Simulation summary

- La₅SiTe₄(001) surface (I4/m), t_film = 12.7 Å: r2SCAN+SOC density of states within about 0.2 eV of the Fermi level 0.520 states/eV per atom
- Al₄NiPtRu₂(110) surface (P4/mmm), t_film = 6.4 Å: HSE12 density of states within about 0.2 eV of the Fermi level 0.288 states/eV per atom
- Ge₂La₂OY₂(100) surface (I4/mmm), t_film = 6.8 Å: r2SCAN density of states within about 0.2 eV of the Fermi level 0.903 states/eV per atom
- AlV₅(100) surface (Cmmm), t_film = 4.3 Å: HSE06 density of states within about 0.2 eV of the Fermi level 0.717 states/eV per atom
- CHfN₄Zr₄(010) surface (Imm2), t_film = 4.6 Å: PBEsol (remark: doubtful) density of states within about 0.2 eV of the Fermi level 0.485 states/eV per atom
- Hf₂PtV (P4/mmm): optB86b-vdW density of states within about 0.2 eV of the Fermi level 1.032 states/eV per atom, mean Fermi velocity 3.547 10⁵ m/s
- TiRuSi (Pnma), (010) surface, 3.9 Å film: mTASK density of states within about 0.2 eV of the Fermi level 0.575 states/eV per atom
- Ag₃InMg₂(112̄0) surface (P3̄m1), t_film = 7.0 Å: r2SCAN (remark: doubtful) density of states within about 0.2 eV of the Fermi level 0.413 states/eV per atom
- AlGd, thin film exposing the (110) face, ~8 Å thick, outermost Al replaced by Mg: r2SCAN density of states within about 0.2 eV of the Fermi level 0.639 states/eV per atom, spin polarisation near the Fermi level 0.86 %, largest spin moment on one atom 7.097 μB
- SSbSc₂ (R3̄m): LDA density of states within about 0.2 eV of the Fermi level 0.495 states/eV per atom, mean Fermi velocity 4.517 10⁵ m/s
- Pd2AuCuSn4, (10-10) film, about 11 Å thick: PBEsol density of states within about 0.2 eV of the Fermi level 0.514 states/eV per atom
- Sc4S (R-3m): r2SCAN+rVV10 density of states within about 0.2 eV of the Fermi level 1.221 states/eV per atom
- Al₃GaGe₂W₃(001) surface (C2), t_film = 6.7 Å: optPBE-vdW density of states within about 0.2 eV of the Fermi level 0.647 states/eV per atom
- AuBaPd₂(101̄0) surface (R3̄m), t_film = 6.7 Å: MS-B86bl density of states within about 0.2 eV of the Fermi level 0.409 states/eV per atom
- Cu₂GaTi₃(101) surface (P4/mmm), t_film = 10.8 Å: PBEsol density of states within about 0.2 eV of the Fermi level 1.314 states/eV per atom
- chrome carbide (Cmcm): LDA density of states within about 0.2 eV of the Fermi level 0.724 states/eV per atom
- FeGaPt₃(010) surface (C2/c), t_film = 21.7 Å: TM density of states within about 0.2 eV of the Fermi level 0.604 states/eV per atom, spin polarisation near the Fermi level -37.77 %, largest spin moment on one atom 3.167 μB
- Ti3Ru2Au (P4/mmm), (101) surface, 11.6 Å film: WC density of states within about 0.2 eV of the Fermi level 0.853 states/eV per atom
- IrNi₄(101) surface (I4/m), t_film = 9.0 Å: PBEsol density of states within about 0.2 eV of the Fermi level 1.828 states/eV per atom, spin polarisation near the Fermi level -19.68 %, largest spin moment on one atom 0.517 μB
- MoTa (P4/nmm): r2SCAN+SOC density of states within about 0.2 eV of the Fermi level 0.658 states/eV per atom
- AsLa₂Se(001) surface (I4₁/amd), t_film = 9.1 Å: r2SCAN+SOC density of states within about 0.2 eV of the Fermi level 0.419 states/eV per atom
- In₂Te(100) surface (Cmcm), t_film = 8.7 Å: HSE06 density of states within about 0.2 eV of the Fermi level 0.284 states/eV per atom
- InSn(110) surface (I4₁/amd), t_film = 6.9 Å: r2SCAN density of states within about 0.2 eV of the Fermi level 0.380 states/eV per atom
- CaCuIn(101̄0) surface (P6̄2m), t_film = 12.7 Å: LDA density of states within about 0.2 eV of the Fermi level 0.594 states/eV per atom
- MnFe2Pt8 (C2/m), (100) surface, 13.3 Å film: HSE06 density of states within about 0.2 eV of the Fermi level 0.445 states/eV per atom, spin polarisation near the Fermi level -32.06 %, largest spin moment on one atom 4.344 μB
- Cu₇Zn₂, thin film exposing the (101̄0) face, ~12 Å thick, outermost Cu replaced by Ag: HISS density of states within about 0.2 eV of the Fermi level 0.219 states/eV per atom
- MoV(110) surface (Pm3̄m), t_film = 10.7 Å: PBEsol density of states within about 0.2 eV of the Fermi level 0.905 states/eV per atom
- TeY₅ (P4/mmm): r2SCAN+D3(BJ) density of states within about 0.2 eV of the Fermi level 1.472 states/eV per atom
- Au₄La(001) surface (I4/mmm), t_film = 4.8 Å: TM (remark: doubtful) density of states within about 0.2 eV of the Fermi level 0.477 states/eV per atom
- InTeZr (I4/mmm): r2SCAN density of states within about 0.2 eV of the Fermi level 0.431 states/eV per atom
- As₂PdZr(100) surface (P4/nmm), t_film = 7.7 Å: MGGAC density of states within about 0.2 eV of the Fermi level 0.545 states/eV per atom
- IrLuSn(101̄0) surface (P6̄2m), t_film = 6.4 Å: HSE06 density of states within about 0.2 eV of the Fermi level 0.722 states/eV per atom